Calculated properties

Formula  Space group  Case  Functional  Remark  Result
short-circuited Ru(0001)/ZrO₂(001)/Ru(0001) capacitor with a polar Pca2_1 film  -  t = 8 cation layers, hcp Ru strained to film, monodomain, abrupt interfaces, P = 0 for cubic fluorite  HSE06 band edges on the r²SCAN+rVV10 line-up  this method missed its lab check; the electrode is strained by up to 5.5%  φBn at the interface where P points from the electrode into the film 2.39 eV; electron barrier height for polarization directed toward the interface 2.59 eV; φBp at the interface where P points from the electrode into the film 3.16 eV; hole barrier height for polarization directed toward the interface 2.96 eV
isolated AlN(10-10) slab of 6 cation planes built from the P6_3mc wurtzite phase  -  cell: 2×1, cell area: 31 Å², NH₃ uptake: 1 per face per cell  r²SCAN+rVV10  the same calculation in HSE06 missed its lab check; sensitive to the arrangement of H; the k-mesh can miss a band edge  average bulk-referenced IP of the two surfaces 4.51 eV
TaN  P-6m2  WC prototype, tensile loading in the [0001] direction at fixed hydrostatic pressure P = 4 GPa, other stresses relaxed, stress and strain referenced to equilibrium at P  r2SCAN meta-GGA  past the first instability in r2SCAN  transverse strain perpendicular to the loading direction and to [2-1-10] at 17.5% tensile strain -1.8 %; transverse strain perpendicular to the loading direction and to [2-1-10] at 20% tensile strain -1.9 %; transverse strain perpendicular to the loading direction and to [2-1-10] at 22.5% tensile strain -2.0 %; transverse strain perpendicular to the loading direction and to [2-1-10] at 25% tensile strain -2.1 %; transverse strain perpendicular to the loading direction and to [2-1-10] at 27.5% tensile strain -2.1 %; transverse strain perpendicular to the loading direction and to [2-1-10] at 30% tensile strain -2.1 %
rhombohedral Sb2Te3  R-3m  C on Sb's site  HSE06 hybrid DFT  an unsure finite-size correction; spin-orbit coupling matters here, and is left out; a charge may not be stable; this method missed its lab check  (1+/0) CTL above the VBM 0.12 eV; (1+/0) CTL below the CBM 0.31 eV; (0/1−) CTL above the VBM 0.25 eV; (0/1−) CTL below the CBM 0.18 eV
hydroxylated α-cristobalite SiO₂(101) with 4.9 single silanols per nm²  -  reaction O-AlMe(OiPr)* + O3 → O-AlMe(OCMe2-OOOH)* (oxidant's insertion; following O-H* + AlMe2(OiPr) → O-AlMe(OiPr)* + CH4; the grafted Al is bonded to one O and one OH of the surface), in-plane supercell area 1.63 nm²  rev-vdW-DF2//r²SCAN+rVV10  not checked against measurements  adsorption energy before reaction (negative if bound) -0.36 eV; energy of the product at the best site found, relative to the separated reactants -2.22 eV
Ru(EtCp)2 adsorbed on amorphous Si2N2O with 1.7 NH2, 3.4 OH and 3.4 NH per nm²  -  molecularly adsorbed at 0.85 per nm²  r²SCAN+rVV10  one small patch, and a learned potential made the glass; the surface is metastable, as it has a lower form  E_def(surface) 0.08 eV; deformation energy of the adsorbate 0.03 eV; interaction energy of adsorbate and substrate frozen in their adsorbed geometries -0.99 eV; E_ads,nl (nonlocal dispersion part of the adsorption energy) -0.56 eV
SiH₄/TiN(100) adsorption system with a bare substrate  -  molecularly adsorbed at 0.86 per nm²  r²SCAN+rVV10  this method missed its lab check  adsorption energy E_ads (negative = exothermic) -0.84 eV
the reaction Ru(acac)2* → Ru(CH3C(O)CC(CH3)O)(acac)* + H* on Ru/Si-terminated CsCl-type RuSi(110)  -  acac: acetylacetonate  rev-vdW-DF2  this method missed its lab check  activation energy (Ea) relative to the adsorbed reactant state 2.02 eV